DFT results

PBEsol on r2SCAN geometries predicts that one excess Ru atom in hydrogenated a-Si with 10% H (charge state q = 0, lowest-energy site per supercell, averaged over supercells) (remark: not checked against measurements; a learned potential made the glass; the glass settled further in some cells) has a dissolution energy relative to bulk Ru of -0.80 eV and an E_sol vs. isolated Ru atom of -8.57 eV.